amorphous InGaZnO4 with a low mass density of 5.24 g cm⁻³, O atom (bonded to 1 In and 2 Ga; 2.81 Å from the defect) at an O vacancy holding one H (charge -1; as H on metal; the missing O was bonded to 2 Ga and 1 Zn; nearest metals Ga at 1.8 Å, Ga at 1.9 Å, Zn at 2.4 Å, Zn at 3.1 Å and Zn at 3.3 Å)
functional: HSE06 on r2SCAN geometries
remark: such values missed their lab check; a learned potential made the glass; metals trap two of the electrons, and in HSE06 such forms are almost never as stable as charge +1
¹⁷O QCC (C_Q): 7.14 MHz